Simulation summary

formula & case & method & remark & harmonic wavenumber [1/cm] \\
\hline
SiO$_2$(101) (α-cristobalite, 4.9 single silanols/nm²) & band of the O-H stretch of hydrogen-bonded OH bonded to Si (one mode per cell) at the reacting site before the step O-Hf(OMe)3* → O-HfH(OMe)2* + H2C=O (earlier: Hf(OMe)4 monomer binds at O-H and loses OMe as MeOH), 1.6 nm² surface cell & rev-vdW-DF2 & such values missed their lab check in r2SCAN+rVV10 & 3260 \\